DFT results

formula	space group	case	method	remark	result
gas-phase insertion NbH3Cp2 + SiH2 → NbH2(SiH3)Cp2	-	-	ωB97M-V//ωB97X-D3(BJ)	this method missed its lab check on transition metals' reaction enthalpies	298 K reaction enthalpy -267.4 kJ/mol; ΔG_rxn (100 °C, 1 bar) -205.2 kJ/mol; ΔG_rxn (200 °C, 1 bar) -188.5 kJ/mol; ΔG_rxn (300 °C, 1 bar) -172.0 kJ/mol; ΔG_rxn (400 °C, 1 bar) -155.5 kJ/mol
aqueous conversion of [TiO(C7H3NO4)(H2O)3] (pentagonal bipyramidal, singlet, ligand bound by 2 carboxyl O and 1 ring N) to [Ti(C7H3NO4)(OH)2] (trigonal bipyramidal, singlet, ligand bound by 2 carboxyl O and 1 ring N)	-	balanced by liquid water; ligand, in any protonation state: dipicolinate	LC-ωPBE-D3(BJ)/SMD//B3LYP-D4 with no outer waters	not checked against measurements	standard free energy change ΔG° at 25 °C 1.9 kJ/mol
cubic BP	-	Si_i defect, neutral charge state, defect density 1×10²⁰ cm⁻³	PBEsol (partly with r2SCAN force constants) + T-matrix and Boltzmann transport	the same calculation in r2SCAN missed its lab check; from a small supercell, whose images affect the defect strongly	mean phonon-defect scattering rate at 1.5 THz (force-constant perturbation only) 0.11 ns⁻¹; mean phonon-defect scattering rate at 2 THz (force-constant perturbation only) 0.38 ns⁻¹; mean phonon-defect scattering rate at 3 THz (force-constant perturbation only) 2.6 ns⁻¹; mean phonon-defect scattering rate at 4 THz (force-constant perturbation only) 14 ns⁻¹; mean phonon-defect scattering rate at 6 THz (force-constant perturbation only) 140 ns⁻¹; mean phonon-defect scattering rate at 8 THz (force-constant perturbation only) 110 ns⁻¹
HfF4 (amorphous)	-	reaction Hf(HCOO)2* + F* + HCOOH(g) → Hf(HCOO)3* + HF(g) at a top Hf atom (originally bonded to 6 F), 1.39 nm² slab cell	r2SCAN+rVV10	not checked against measurements; one site of one small amorphous model	reaction energy of the ligand's uptake -0.16 eV
5-atom Ir cluster on TiN(111) capped by 1 ML O occupying the N sites of the following layer	-	unreacted with the surface	r2SCAN+rVV10	this method missed its lab check; rests on an intact structure that is metastable against reacting with the surface; an idealized termination	energy of the heaped or upright form less the flat-lying form -1.41 eV
Ti_6 cluster on the clean GaN(10-10) surface	-	lowest-energy non-flat-lying structure	r2SCAN+rVV10	-	minimum Ti–Ti distance within the cluster 2.65 Å; minimum distance to surface N atoms 1.84 Å; Σq_Bader over the cluster atoms 4.86 e; cluster net spin magnetic moment from Hirshfeld analysis 5.6 μ_B; adhesion energy from a single-point free-cluster reference at the supported geometry (positive if bound) 17.24 eV
HfF4(100)	-	reaction Hf* + 4 F* + 2 CO(g) → Hf vacancy + HfF4(CO)2(g) at a top Hf atom (originally bonded to 6 F), 1.52 nm² cell	ωB97M-V//r2SCAN+rVV10	not checked against measurements	overall ΔE per removed atom 3.12 eV
(2×1)-reconstructed Si0.5Ge0.5(100) with each dimer atom capped by a single H	-	F atom (in C4F6; bonded to C; F-C 1.34 Å; one of 3 alike) of reacted hexafluorobutadiene (inserted into a surface Ge-Si bond), at a coverage of 0.82/nm²	r2SCAN+rVV10	one random arrangement of the alloy; other products may be lower	perpendicular height above the outermost heavy atom of the adsorbate-free substrate 3.1 Å
dissociative electron ionisation of an isolated ZrHF2 molecule giving neutral ZrF2, H⁺ and 2 outgoing electrons	-	-	ωB97M-V//ωB97X-D3(BJ)	not checked against measurements; a ground state's spin is unsure	Eth (thermochemical, 0 K) 16.72 eV
sinoite (Si2N2O)	-	B_Si-V_N pair, charge 0, C1 symmetry, local vibrational mode: the 2nd highest of 2, mostly of atoms other than the defect's B, in a phonon gap	HSE06 at r2SCAN's lattice	its lab check passed, but had no case like this; may lie within the host's longitudinal optical band	harmonic vibrational frequency 795 cm^-1
polar orthorhombic (Pca21) Hf0.5Zr0.5O2 with Sc on 6.25% of the cation sites and compensating vacancies on 1.56% of the O sites	-	(111) film at +2% biaxial strain, one quasi-random Hf15Zr15Sc2O63 cell, uniform polarization reversal through the tetragonal structure	r2SCAN+rVV10	not checked against measurements	ΔEsw (switching barrier) 34.7 meV per formula unit; energy of the switched state relative to the initial state, with the dopant sites unchanged 6.8 meV per formula unit; Psp (half the switching charge along c) 44.8 μC/cm²; spontaneous polarization in the film thickness direction 25.4 μC/cm²
Si(111) covered by 1 ML H (one per top Si atom)	-	etch step (*Si)3SiH + NH3(g) → (*Si)2SiH(NH2) + *SiH (NH3 breaking the Si-Si back bond), 1.15 nm² slab cell	ωB97M-V//r2SCAN+rVV10	not checked against measurements	reactant adsorption energy before reaction (negative means binding) -0.14 eV; product energy with respect to the separated reactants 0.52 eV; reaction energy ΔE = E(product) − E(separated reactants), most favorable site found 0.47 eV
amorphous Ga-Zn oxide (Ga:Zn = 5:1)	-	Ga atom (bonded to 4 O; to 5 O without the defect; 2.64 Å from the defect) at an O vacancy holding two H (charge +2; as one H on metal and a hydroxyl; the missing O was bonded to 2 Ga and 2 Zn; nearest metals Ga at 1.8 Å, Zn at 2.2 Å, Ga at 2.3 Å, Zn at 2.5 Å and Ga at 3.2 Å)	LAK on r2SCAN geometries	such values missed their lab check; a learned potential made the glass	gallium-71 quadrupolar coupling C_Q 23.7 MHz
a-InGaZnO4 (cooling rate 270 K/ps)	-	In atom (with a share of the trapped electrons; neighbours O at 2.12, 2.15, 2.30 and 2.31 Å; nearest metal Zn at 2.66 Å; 1.88 Å from the defect) at an O vacancy holding one H (charge -1; as H on metal; the missing O was bonded to 2 In, 1 Ga and 1 Zn; nearest metals In at 1.9 Å, Ga at 1.9 Å, Zn at 2.0 Å, In at 2.7 Å and Ga at 3.6 Å)	r²SCAN	a learned potential made the glass; it may ionize in a larger cell; metals trap two of the electrons, and in HSE06 such forms are almost never as stable as charge +1	change in atomic-sphere s occupancy Δns (same atom, with the defect minus without) 0.17
reaction TaH3Cp2* → TaH2Cp2* + H* on Si-terminated TaSi2(10-12)	-	-	r2SCAN+rVV10//rev-vdW-DF2	this method puts whole depositions too far uphill	ΔEr (each adsorbed species calculated separately) -1.06 eV
OH⁻-mediated Sn–O bond scission in the SnO2 model cluster Sn(OH)3-OSn(OH)3 in water	-	6 additional explicit water molecules, 1 M etchant, hydrolysis	ωB97M-V/C-PCM//B3LYP-D4	this method missed its lab check; rough, as its top isn't a saddle; the metal has fewer neighbors than in many solids, so may react far more easily than its film; the metal may hold too few waters; ωB97M-V's barriers on metals are below measured ones; forms with a further bridge, which can be much lower, were left out	Gibbs free energy of activation ΔG‡ at 25 °C for the greatest climb from the reactants or any previously reached minimum 41.4 kJ/mol; log10 of the reaction rate per bond in 1/s from the Eyring equation at 25 °C with 1 M etchant 5.5
cyclo[C(CC)CCHCHCHCH] adsorbed on Mo(111)	-	-	r2SCAN+rVV10//rev-vdW-DF2	the same calculation in rev-vdW-DF2 missed its lab check	formation energy ΔEf with respect to gaseous CH4 and H2 7.97 eV
Lu3Ru2Ge3	Cmcm	r2SCAN structure, axes a < b < c	r2SCAN + Boltzmann transport with a constant relaxation time	this method missed its lab check on Hall coefficients for a constant mean free path; so anisotropic that a polycrystal's value can lie far from the mean	ordinary low-field Hall coefficient RH for B ∥ a at 295 K (negative for electrons) 10.6 ×10⁻¹⁰ m³/C; weak-field ordinary Hall coefficient at 295 K with the magnetic field along the b axis 11.2 ×10⁻¹⁰ m³/C; low-field ordinary RH (295 K, H ∥ c) 8.70 ×10⁻¹⁰ m³/C; low-field ordinary Hall constant at 295 K, averaged over field directions (positive if hole-like) 10.2 ×10⁻¹⁰ m³/C
gas-phase dissociative electron attachment e⁻ + GeH2Me → GeHMe⁻ + H	-	-	CCSD(T)//ωB97X-D3(BJ)	not checked against measurements	Eth (thermochemical, 0 K) 1.61 eV
B-Ta2O5	-	Ru_i defect	r2SCAN with HSE06 band edges	a lower state may be missing; less sure for a partly filled d or f shell; a charge may not be stable; the host's gap is unsure	trap level Et − Ev (2+/3+) 2.20 eV; trap depth Ec − Et (2+/3+) 2.54 eV
alpha-BeO	-	P_O defect, net charge -1 e	HSE06	-	P-Be bond length (3 nearest Be atoms) 1.89 Å; P–Be bond-stretching stiffness for each of the 3 Be atoms closest to P 16.4 eV/Å²; 4th shortest P–Be interatomic distance 1.92 Å; bond-stretching force constant k between P and its 4th closest Be atom 13.8 eV/Å²
gas-phase reaction AlH2(iPr-amd) → AlH2 + iPr-amd	-	iPr-amd: N,N'-diisopropylacetamidinate	CCSD(T)//PBE0-D3(BJ)	not checked against measurements	ΔH_298K of reaction 508.7 kJ/mol
amorphous Si3N4 with 4.3 F and 4.3 NH per nm²	-	tetrakis(dimethylamido)hafnium adsorbed, 1.16 nm² cell	transition-state theory on HSE06-D3(BJ)//r2SCAN+rVV10	not checked against measurements; one patch of a glass that a learned potential made; the slab has a lower form	Arrhenius activation energy of molecular desorption at 250 °C 1.35 eV; log10 of the rate coefficient for molecular desorption in s⁻¹ at 150 °C 5.8; log10 of the rate coefficient for molecular desorption in s⁻¹ at 250 °C 8.9; log10 of the rate coefficient for molecular desorption in s⁻¹ at 350 °C 11.0; log10 of the rate coefficient for molecular desorption in s⁻¹ at 450 °C 12.4
hydroxylated m-ZrO2(-111) surface (4.5 bridging OH/nm²)	-	bis(ethylcyclopentadienyl)ruthenium adsorbed on a full inhibitor layer of acetylacetone (enol) (bound by Hacac + OH* → C5H7O2* + H2O; 3.0 per nm²), less one molecule per cell,, surface cell area 1.33 nm², p = 10 Pa	transition-state theory on HSE06-D3(BJ)//r2SCAN+rVV10	not checked against measurements; the reference layer relaxed to a lower form; with estimated vibrations	log₁₀ of the equilibrium fractional surface coverage of the undissociated molecule at 250 °C, reactions excluded -4.3